Simulation summary

Compound & Symmetry & Case & Method & Volume [Å³/atom] \\
\hline
AlGaSb2O8 & Cm & - & MACE-MPA-0 (machine-learned potential) & 12.5 \\
Pb4Cd2Se3Te3 & Cm & external pressure of 4.5 GPa & hybrid DFT (HSE06) & 27.5 \\
Ta2Mo9 & C2/m & - & EAM (force field) & 16.0 \\
Cd4HgSe2Te3 & R3m & +2.4% strain applied along the [11-20] axis & DFT (PBEsol) & 32.1 \\
hexagonal SrNiO3 & P63/mmc & at 6 GPa & PET-OMat-S (machine-learned potential) & 11.5 \\
BaAuAlH6 & F-43m & - & PET-MAD-S 1.6 (machine-learned potential) & 12.8 \\
La3Ag2NiGa2Sn & Cm & - & r2SCAN+rVV10 & 22.8 \\
Nb3Zr3VBi2 & P-62m & - & r2SCAN+SOC & 20.9 \\